DFT results

InTi$_3$ (I4/mmm)
functional: DFT (r2SCAN)
average QTAIM atomic volume of Ti: 15.4 Å³
average QTAIM atomic volume of In: 26.8 Å³

Zn$_3$PtSc (Pm$\bar{3}$m)
functional: DFT (r2SCAN)
average QTAIM atomic volume of Sc: 11.2 Å³
average QTAIM atomic volume of Pt: 22.7 Å³
average QTAIM atomic volume of Zn: 15.4 Å³

La$_6$Ge$_3$Se$_{14}$ (P3)
functional: r2SCAN+rVV10
average QTAIM atomic volume of La: 21.7 Å³
average QTAIM atomic volume of Ge: 15.7 Å³
average QTAIM atomic volume of Se: 31.2 Å³

VPaSiO$_6$ (P312)
functional: DFT (r2SCAN)
average QTAIM atomic volume of Pa: 15.7 Å³
average QTAIM atomic volume of V: 7.5 Å³
average QTAIM atomic volume of Si: 2.6 Å³
average QTAIM atomic volume of O: 12.2 Å³

Ga$_2$ZnTeSe$_3$ (P1)
functional: r2SCAN+rVV10
average QTAIM atomic volume of Zn: 15.2 Å³
average QTAIM atomic volume of Ga: 15.4 Å³
average QTAIM atomic volume of Te: 37.0 Å³
average QTAIM atomic volume of Se: 31.5 Å³

Co$_5$Fe (P4/mmm)
functional: DFT (r2SCAN)
average QTAIM atomic volume of Fe: 11.2 Å³
average QTAIM atomic volume of Co: 11.0 Å³

RhBa$_6$O$_2$ (P$\bar{1}$)
functional: r2SCAN+rVV10
average QTAIM atomic volume of Ba: 51.7 Å³
average QTAIM atomic volume of Rh: 43.3 Å³
average QTAIM atomic volume of O: 20.8 Å³

Al$_4$ZnAu$_3$Sr$_2$ (P$\bar{4}$m2)
functional: DFT (r2SCAN)
average QTAIM atomic volume of Sr: 18.7 Å³
average QTAIM atomic volume of Au: 35.4 Å³
average QTAIM atomic volume of Zn: 21.6 Å³
average QTAIM atomic volume of Al: 11.4 Å³

AlIrSi (Pmn2$_1$)
functional: DFT (r2SCAN)
average QTAIM atomic volume of Ir: 26.4 Å³
average QTAIM atomic volume of Al: 5.7 Å³
average QTAIM atomic volume of Si: 10.9 Å³

Pt$_4$RhB$_3$ (Cc)
functional: DFT (r2SCAN)
average QTAIM atomic volume of Rh: 14.9 Å³
average QTAIM atomic volume of Pt: 16.7 Å³
average QTAIM atomic volume of B: 6.0 Å³

Ca8Pt2Ag (Cm)
functional: DFT (r2SCAN)
average QTAIM atomic volume of Ca: 19.9 Å³
average QTAIM atomic volume of Pt: 60.3 Å³
average QTAIM atomic volume of Ag: 59.4 Å³

In$_3$Mg$_5$ (Cmmm)
functional: DFT (r2SCAN)
average QTAIM atomic volume of Mg: 9.3 Å³
average QTAIM atomic volume of In: 44.5 Å³

C$_{14}$H$_{10}$Br$_2$Cu$_2$N$_4$ (C2/c)
functional: r2SCAN+rVV10
average QTAIM atomic volume of Cu: 13.9 Å³
average QTAIM atomic volume of C: 10.0 Å³
average QTAIM atomic volume of N: 13.0 Å³
average QTAIM atomic volume of H: 6.4 Å³
average QTAIM atomic volume of Br: 39.1 Å³

C$_5$H$_5$N$_5$O (P2$_1$/c)
functional: r2SCAN+rVV10
average QTAIM atomic volume of C: 7.5 Å³
average QTAIM atomic volume of H: 3.8 Å³
average QTAIM atomic volume of O: 17.3 Å³
average QTAIM atomic volume of N: 14.1 Å³

InSrBa$_3$ (Pmma)
functional: DFT (r2SCAN)
average QTAIM atomic volume of Ba: 44.4 Å³
average QTAIM atomic volume of Sr: 70.3 Å³
average QTAIM atomic volume of In: 62.5 Å³

In$_6$Pd$_5$La$_7$Ge$_3$ (P$\bar{6}$)
functional: DFT (r2SCAN)
average QTAIM atomic volume of La: 23.5 Å³
average QTAIM atomic volume of Pd: 23.8 Å³
average QTAIM atomic volume of In: 26.8 Å³
average QTAIM atomic volume of Ge: 24.7 Å³